| Crystal | Space group | System | Method | Remark | Result |
|---|---|---|---|---|---|
| 2H-aluminum nitride | - | Be$_\text{Al}$–Mg$_\text{Al}$ center, charge -1, spin 1/2, about Cs symmetry, nucleus: N with 4 Al at 1.88 to 1.90 Å, 2.92 Å from the atom with the most spin, mean of 2 alike | DD-PBE0 on HSE06 geometries | the sign means little, as η is near 1 | quadrupole coupling eQVzz/h of ¹⁴N 0.13 MHz |
| beta-silicon nitride | P6$_{3}$/m, #176 | C$_\text{Si}$–Ti$_\text{Si}$ center, charge +1, spin 1/2, about C1 symmetry, nucleus: N with 3 Si at 1.74 to 1.75 Å, 2.81 Å from the atom with the most spin | r2SCAN on HSE06 geometries | - | quadrupole coupling eQVzz/h of ¹⁴N -1.83 MHz; net spin on the atom (in its Voronoi cell) 0.066 electrons |
| hexagonal lanthanum oxide | - | N$_\text{O}$–Zr$_\text{La}$ center, charge +3, spin 1/2, on the O site with 4 La at a mean 2.39 Å, about C1 symmetry, nucleus: N with 1 O at 1.36 Å, 1 Zr at 2.25 Å and 3 La at 2.57 to 3.26 Å, part of the defect and with the most spin | r2SCAN on HSE06 geometries | - | quadrupole coupling eQVzz/h of ¹⁴N -6.51 MHz; net spin on the atom (in its Voronoi cell) 0.662 electrons |
| α-gallium nitride | - | As$_\text{N}$–Be$_\text{Ga}$ center, charge 0, spin 1/2, about Cs symmetry, nucleus: N with 1 Be at 1.73 Å and 3 Ga at 1.94 to 1.98 Å, 3.02 Å from the atom with the most spin | r2SCAN on HSE06 geometries | the sign means little, as η is near 1 | quadrupole coupling eQVzz/h of ¹⁴N -0.89 MHz |
| theta-alumina | - | N$_\text{O}$–H$_\text{i}$ center, charge -1, spin 1/2, on the O site with 3 Al at a mean 1.83 Å, about Cs symmetry, nucleus: N with 1 H at 1.09 Å and 3 Al at 1.80 to 1.91 Å, part of the defect, 1.09 Å from the atom with the most spin | r2SCAN on HSE06 geometries | this charge is never the stable one | quadrupole coupling eQVzz/h of ¹⁴N 1.87 MHz; net spin on the atom (in its Voronoi cell) 0.124 electrons |
| c-boron nitride | - | C$_\text{B}$–H$_\text{i}$ center, charge +1, spin 1/2, about C3v symmetry, nucleus: N with 1 H at 1.04 Å and 3 B at 1.53 Å, 2.31 Å from the atom with the most spin | r2SCAN on HSE06 geometries | - | quadrupole coupling eQVzz/h of ¹⁴N 0.81 MHz; net spin on the atom (in its Voronoi cell) 0.195 electrons |